Computed values

compound, space group, case, theory, nearest-neighbor distance of Pt at the dislocation core [angstrom], net charge of Pt at the dislocation core from Löwdin population analysis [e], lowest-energy site to core center distance [angstrom], "excess Voronoi volume of the lowest-energy site, evaluated in the undecorated dislocation core [%]"
niobium (Nb), Im-3m, "substitutional Pt (Nb site) at the 1/2⟨111⟩ dislocation of screw character, 1/2⟨111⟩ dislocation, line along ⟨111⟩, one defect every 8.5 Å along the dislocation", PBEsol, 2.77, 0.40, 8.9, -0.6